DFT results

* Zn₂GeSiP₄ [I-4]: HSE06 hybrid DFT magnetic moment per atom 0.00 μ_B/atom
* tristrontium phosphate [C2/c]: r2SCAN meta-GGA magnetic moment per atom 0.00 μ_B/atom
* BaHo2O4 [Pnma]: r2SCAN+rVV10 (remark: 4f moments left out) magnetic moment per atom 0.00 μ_B/atom
* LaSi₂P₆ [Cmc2₁]: r2SCAN+rVV10 magnetic moment per atom 0.00 μ_B/atom
* strontium palladium silicide SrPd₂Si₂ [I4/mmm]: r2SCAN meta-GGA magnetic moment per atom 0.00 μ_B/atom
* Sc-Fe-Ga compound ScFeGa₃ [Pm-3m]: r2SCAN meta-GGA (remark: the magnetic order is undecided) magnetic moment per atom 0.00 μ_B/atom
* terbium aluminum tin oxide TbAlSn₂O₇ [P2₁/c]: r2SCAN+rVV10 (remark: 4f moments left out) magnetic moment per atom 0.00 μ_B/atom
* erbium stannate pyrochlore: r2SCAN meta-GGA (remark: 4f moments left out) magnetic moment per atom 0.00 μ_B/atom
* Ho2Rh3In [P-3m1]: r2SCAN meta-GGA (remark: 4f moments left out) magnetic moment per atom 0.00 μ_B/atom
* Cu2HgIn2S5 [Cm]: r2SCAN meta-GGA magnetic moment per atom 0.00 μ_B/atom
* G-phase Ti₆Ni₇Al₁₆: r2SCAN meta-GGA magnetic moment per atom 0.00 μ_B/atom
* titanium(II) selenide [P-6m2]: r2SCAN meta-GGA magnetic moment per atom 0.00 μ_B/atom
* dipotassium tetrabromopalladate [P4/mmm]: r2SCAN+rVV10 magnetic moment per atom 0.00 μ_B/atom
* NbSe5 [Cmcm]: r2SCAN+D4 magnetic moment per atom 0.00 μ_B/atom
* Sc-Ir-In compound Sc₄IrIn₃ [P4/mmm]: DFT (PBEsol) (remark: the magnetic order is undecided) magnetic moment per atom 0.00 μ_B/atom
* La-Bi compound La₅Bi₃ [P6₃/mcm]: DFT (PBEsol) magnetic moment per atom 0.00 μ_B/atom
* B20 PdGa: DFT-LDA magnetic moment per atom 0.00 μ_B/atom
* PbGe2O6 [P42/mnm]: r2SCAN meta-GGA magnetic moment per atom 0.00 μ_B/atom
* BaAg5 [P6/mmm]: r2SCAN meta-GGA magnetic moment per atom 0.00 μ_B/atom
* Ta₇Nb₈C₁₆Po [P-1]: r2SCAN meta-GGA magnetic moment per atom 0.00 μ_B/atom
* silver mercury indium telluride Ag₃Hg₂In₃Te₈ [P-4]: r2SCAN+rVV10 magnetic moment per atom 0.00 μ_B/atom
* palladium platinum osmium fluoride Pd₈Pt₇OsF₄₈ [R-3]: r2SCAN0 (remark: the magnetic order is undecided) magnetic moment per atom 0.16 μ_B/atom
* barium calcium lanthanum oxide Ba₁₇Ca₉LaO₂₇ [P3m1]: PBE0 magnetic moment per atom 0.00 μ_B/atom
* LaSbOTe2 [P4/nmm]: optB86b-vdW magnetic moment per atom 0.00 μ_B/atom
* Ta-Mn-Ir compound Ta₂Mn₃Ir [P6₃/mmc]: r2SCAN meta-GGA magnetic moment per atom 0.00 μ_B/atom
* yttrium cobalt tungsten oxide YCoW₂O₈ [P1]: r2SCAN+U (remark: the magnetic order is undecided) magnetic moment per atom 0.17 μ_B/atom
* La₇ScTi₈Sb₈O₄₈ [P312]: r2SCANh magnetic moment per atom 0.00 μ_B/atom
* Ag₂TeBr₆ [P2₁/c]: r2SCAN+rVV10 magnetic moment per atom 0.00 μ_B/atom
* Pd-Al compound Pd₇Al₃ [C2/m]: r2SCAN meta-GGA magnetic moment per atom 0.00 μ_B/atom
* hexagonal BiPO4 [P3121]: r2SCAN+rVV10 magnetic moment per atom 0.00 μ_B/atom
* cupric iodate [P2₁]: r2SCAN+U+rVV10 magnetic moment per atom 0.00 μ_B/atom
* zirconium manganese germanide Zr₃Mn₄Ge₄ [Immm]: r2SCAN meta-GGA magnetic moment per atom 0.00 μ_B/atom